{"compound": "the reaction CH2NH* → CHNH* + H* on Ru/Si-terminated CsCl-type RuSi(110)", "method": "RPBE//rev-vdW-DF2", "reaction barrier measured from the adsorbed reactant [eV]": 0.75, "TS energy vs. gas-phase reactant [eV]": 0.36}
{"compound": "reaction Ti(N(CH3)2)3(Cp)* → Ti(N(CH3)2)3* + (Cp)* on Si-terminated C54-TiSi2(111)", "method": "r²SCAN+rVV10//rev-vdW-DF2", "remark": "the same calculation in rev-vdW-DF2 missed its lab check; a much lower path may exist; DFT didn't follow the whole path", "reaction barrier measured from the adsorbed reactant [eV]": 1.27, "TS energy vs. gas-phase reactant [eV]": -0.09}